Computed values

| Formula | Symmetry | Method | Result |
|---|---|---|---|
| Sr3PoSe2 | P-3m1 | r2SCAN+rVV10 | electron DOS effective mass 0.97 m0; effective DOS Nc (T = 300 K) 2.4e+19 cm^-3; energy separation between the two lowest conduction bands 1.41 eV; hole effective mass mp* 0.89 m0; effective hole mass for density of states calculations 1.5 m0; NV (300 K) 4.6e+19 cm^-3 |
| BaMoO4 | I41/amd | r2SCAN meta-GGA | electron DOS effective mass 1.1 m0; effective DOS Nc (T = 300 K) 3.1e+19 cm^-3; energy separation between the two lowest conduction bands 0.63 eV; hole effective mass mp* 4.0 m0; effective hole mass for density of states calculations 13 m0; NV (300 K) 1.2e+21 cm^-3 |
| Ba6N3IBr2 | P-3m1 | r2SCAN+rVV10 | electron DOS effective mass 1.4 m0; effective DOS Nc (T = 300 K) 4e+19 cm^-3; energy separation between the two lowest conduction bands 0.04 eV; hole effective mass mp* 2.1 m0; effective hole mass for density of states calculations 4.8 m0; NV (300 K) 2.6e+20 cm^-3 |
| CsMnRuCl6 | P312 | r2SCAN+U+rVV10 | electron DOS effective mass 8.3 m0; effective DOS Nc (T = 300 K) 6e+20 cm^-3; CB1–CB2 separation within the CBM spin channel 1.54 eV; E_CBM(opposite spin) − E_CBM 1.38 eV; hole effective mass mp* 10 m0; effective hole mass for density of states calculations 8.4 m0 |
| Ba2AgUS5 | Cmc21 | r2SCAN+rVV10 | electron DOS effective mass 8.9 m0; effective DOS Nc (T = 300 K) 6.7e+20 cm^-3; CB1–CB2 separation within the CBM spin channel 0.00 eV; hole effective mass mp* 2.2 m0; effective hole mass for density of states calculations 3.9 m0; NV (300 K) 1.9e+20 cm^-3 |
| Pr2Cu2O2TeSe | P4mm | r2SCAN meta-GGA | electron DOS effective mass 0.40 m0; effective DOS Nc (T = 300 K) 6.4e+18 cm^-3; energy separation between the two lowest conduction bands 0.37 eV; hole effective mass mp* 0.70 m0; effective hole mass for density of states calculations 2.2 m0; NV (300 K) 8.4e+19 cm^-3 |
| Y3Ag4AlS8 | C2/m | r2SCAN+rVV10 | electron DOS effective mass 0.78 m0; effective DOS Nc (T = 300 K) 1.7e+19 cm^-3; energy separation between the two lowest conduction bands 0.96 eV; hole effective mass mp* 0.81 m0; effective hole mass for density of states calculations 1.1 m0; NV (300 K) 2.9e+19 cm^-3 |
| CsPuTe2 | R-3m | r2SCAN+rVV10 | electron DOS effective mass 13 m0; effective DOS Nc (T = 300 K) 1.1e+21 cm^-3; CB1–CB2 separation within the CBM spin channel 0.01 eV; E_CBM(opposite spin) − E_CBM 1.05 eV; hole effective mass mp* 0.37 m0; effective hole mass for density of states calculations 0.34 m0 |
| CdGaON | Pca21 | r2SCAN meta-GGA | electron DOS effective mass 0.15 m0; effective DOS Nc (T = 300 K) 1.5e+18 cm^-3; energy separation between the two lowest conduction bands 3.66 eV; hole effective mass mp* 1.5 m0; effective hole mass for density of states calculations 2.4 m0; NV (300 K) 9.2e+19 cm^-3 |
| Sr3Fe2TeO9 | P-3c1 | r2SCAN+U | electron DOS effective mass 4.8 m0; effective DOS Nc (T = 300 K) 2.6e+20 cm^-3; CB1–CB2 separation within the CBM spin channel 0.00 eV; hole effective mass mp* 3.6 m0; effective hole mass for density of states calculations 5.5 m0; NV (300 K) 3.3e+20 cm^-3 |
| Cu2TeCl6 | R-3 | r2SCAN+rVV10 | electron DOS effective mass 2.4 m0; effective DOS Nc (T = 300 K) 9.1e+19 cm^-3; energy separation between the two lowest conduction bands 0.21 eV; hole effective mass mp* 8.2 m0; effective hole mass for density of states calculations 14 m0; NV (300 K) 1.3e+21 cm^-3 |
| CuMn2Br5 | Cm | r2SCAN+U+rVV10 | electron DOS effective mass 0.53 m0; effective DOS Nc (T = 300 K) 9.7e+18 cm^-3; CB1–CB2 separation within the CBM spin channel 0.36 eV; hole effective mass mp* 3.5 m0; effective hole mass for density of states calculations 5.8 m0; NV (300 K) 3.5e+20 cm^-3 |
| C15H15NO2 | P-1 | r2SCAN+rVV10 | electron DOS effective mass 5.1 m0; effective DOS Nc (T = 300 K) 2.9e+20 cm^-3; energy separation between the two lowest conduction bands 0.12 eV; hole effective mass mp* 14 m0; effective hole mass for density of states calculations 10 m0; NV (300 K) 8.2e+20 cm^-3 |
| KCrF3 | C2/m | r2SCAN+U | electron DOS effective mass 7.8 m0; effective DOS Nc (T = 300 K) 5.5e+20 cm^-3; CB1–CB2 separation within the CBM spin channel 0.02 eV; hole effective mass mp* 6.9 m0; effective hole mass for density of states calculations 13 m0; NV (300 K) 1.1e+21 cm^-3 |
| Sm2MoO6 | C2/c | r2SCAN meta-GGA | electron DOS effective mass 11 m0; effective DOS Nc (T = 300 K) 9.7e+20 cm^-3; energy separation between the two lowest conduction bands 0.00 eV; hole effective mass mp* 2.5 m0; effective hole mass for density of states calculations 5.9 m0; NV (300 K) 3.6e+20 cm^-3 |
| Ba2Bi2O2S3 | C2/m | r2SCAN+rVV10 | electron DOS effective mass 1.3 m0; effective DOS Nc (T = 300 K) 3.8e+19 cm^-3; energy separation between the two lowest conduction bands 0.88 eV; hole effective mass mp* 0.73 m0; effective hole mass for density of states calculations 0.91 m0; NV (300 K) 2.2e+19 cm^-3 |
| FeNb3(PO4)6 | R3 | r2SCAN+U | electron DOS effective mass 15 m0; effective DOS Nc (T = 300 K) 1.5e+21 cm^-3; CB1–CB2 separation within the CBM spin channel 0.00 eV; E_CBM(opposite spin) − E_CBM 0.16 eV; hole effective mass mp* 9.5 m0; effective hole mass for density of states calculations 13 m0 |
| LiBi3O4I2 | Amm2 | r2SCAN meta-GGA | electron DOS effective mass 0.90 m0; effective DOS Nc (T = 300 K) 2.1e+19 cm^-3; energy separation between the two lowest conduction bands 0.08 eV; hole effective mass mp* 0.92 m0; effective hole mass for density of states calculations 2.4 m0; NV (300 K) 9.1e+19 cm^-3 |
| NaAl5Ti2O12 | Pbam | r2SCAN meta-GGA | electron DOS effective mass 9.6 m0; effective DOS Nc (T = 300 K) 7.5e+20 cm^-3; energy separation between the two lowest conduction bands 0.00 eV; hole effective mass mp* 8.6 m0; effective hole mass for density of states calculations 10 m0; NV (300 K) 8.5e+20 cm^-3 |
| Ba3Al2ZrO8 | P-3m1 | r2SCAN meta-GGA | electron DOS effective mass 4.6 m0; effective DOS Nc (T = 300 K) 2.5e+20 cm^-3; energy separation between the two lowest conduction bands 0.00 eV; hole effective mass mp* 4.5 m0; effective hole mass for density of states calculations 5.5 m0; NV (300 K) 3.3e+20 cm^-3 |
| Mg4MnSe5 | Cm | r2SCAN+rVV10 | electron DOS effective mass 0.26 m0; effective DOS Nc (T = 300 K) 3.3e+18 cm^-3; CB1–CB2 separation within the CBM spin channel 0.31 eV; hole effective mass mp* 3.3 m0; effective hole mass for density of states calculations 4.8 m0; NV (300 K) 2.6e+20 cm^-3 |
| InAlMoO6 | P42nm | r2SCAN meta-GGA | electron DOS effective mass 1.3 m0; effective DOS Nc (T = 300 K) 3.7e+19 cm^-3; energy separation between the two lowest conduction bands 0.69 eV; hole effective mass mp* 1.9 m0; effective hole mass for density of states calculations 1.8 m0; NV (300 K) 6.2e+19 cm^-3 |
| Rb4Ce3TbS8 | R-3m | r2SCAN+rVV10 | electron DOS effective mass 1.1 m0; effective DOS Nc (T = 300 K) 2.7e+19 cm^-3; CB1–CB2 separation within the CBM spin channel 0.02 eV; effective hole mass for density of states calculations 24 m0; NV (300 K) 3e+21 cm^-3; energy separation to the next valence band of the same spin 0.02 eV |
| Ba4Cu2Sc2O9 | Fmmm | r2SCAN meta-GGA | electron DOS effective mass 12 m0; effective DOS Nc (T = 300 K) 1e+21 cm^-3; CB1–CB2 separation within the CBM spin channel 0.00 eV; hole effective mass mp* 2.6 m0; effective hole mass for density of states calculations 3.7 m0; NV (300 K) 1.8e+20 cm^-3 |